Calculated properties

Crystal, Symmetry, System, Theory, Remark, Result
aluminum nitride, R3m, "point defect C(N) (site 2 of 5), substitution level 1/35", PBEsol+SOC, -, net spin magnetisation per cell 1.01 μB; maximum local spin moment 0.277 μB; largest orbital moment magnitude on any atom 0.000 μB
VNbO4 (vanadium niobium oxide), C2/c, "neutral point defect Va(V), 24-atom supercell", LDA+U, -, net spin magnetisation per cell 3 μB; maximum local spin moment 0.990 μB
cuprous chromite, C2/m, "neutral point defect H(i), 32-atom supercell", r2SCAN-L, -, net spin magnetisation per cell 1 μB; maximum local spin moment 2.725 μB
La3CrAlS7 (lanthanum chromium aluminum sulfide), P6_3, "neutral point defect S(i), 24-atom supercell", r2SCANh, -, net spin magnetisation per cell 8 μB; maximum local spin moment 3.528 μB
α-silver gallium oxide, R-3m, "point defect Bi(Ag), substitution level 1/13", TASK, -, net spin magnetisation per cell 2 μB; maximum local spin moment 0.581 μB
Mo-Cr-Pt compound MoCrPt14, P4/mmm, "neutral point defect v(Pt) (site 3 of 5), 32-atom supercell", r2SCAN+rVV10, doubtful, net spin magnetisation per cell 4.919 μB
galena (PbS), Fm-3m, "Ir substituting for Pb, 6.25% Ir", rev-vdW-DF2, "doubtful: the moment doesn't fit the electron count, so bands are partly filled on this k-mesh", net spin magnetisation per cell 0.554 μB; maximum local spin moment 0.137 μB
Ge2Sb4S3Te5, Cm, "point defect Cu(Ge) (site 2 of 2), substitution level 1/6", rVV10, doubtful, net spin magnetisation per cell 0.084 μB; maximum local spin moment 0.012 μB
post-perovskite sodium zinc fluoride, -, "neutral point defect v(F) (site 1 of 2), 30-atom supercell", DFT-r2SCAN, doubtful, net spin magnetisation per cell 1 μB
monoclinic zinc molybdate, -, "point defect Ge(O) (2-fold site), x_Ge = 12.5%", r2SCAN+D3(BJ), -, net spin magnetisation per cell 2 μB
Y2Sc3InN6 (yttrium scandium indium nitride), Pm, "neutral point defect v(Sc) (site 1 of 3), 24-atom supercell", DFT-PBEsol, "doubtful: the moment doesn't fit the electron count, so bands are partly filled on this k-mesh", net spin magnetisation per cell 0.513 μB; maximum local spin moment 0.124 μB
rubidium carbodiimide, C2/m, "neutral point defect Rb(i), 35-atom supercell", SOGGA11, -, net spin magnetisation per cell 0.988 μB; maximum local spin moment 0.035 μB
InGaAl2N4 (indium gallium aluminum nitride), P-42c, "neutral point defect v(Al) (site 1 of 2), 32-atom supercell", r2SCAN+rVV10, -, net spin magnetisation per cell 3 μB; maximum local spin moment 0.562 μB
CsUTiTe5, Pmma, "neutral Cs vacancy, 32-atom cell", DFT-HSE06, -, net spin magnetisation per cell 8 μB; maximum local spin moment 2.065 μB
KZn2BO3Br2, R32, "neutral point defect v(B), 36-atom supercell", r2SCAN+D4, -, net spin magnetisation per cell 3 μB; maximum local spin moment 0.785 μB
Na2GeSe3, P2_1/c, "point defect Br(Se) (site 2 of 3), substitution level 1/24", TM, -, net spin magnetisation per cell 0.998 μB; maximum local spin moment 0.236 μB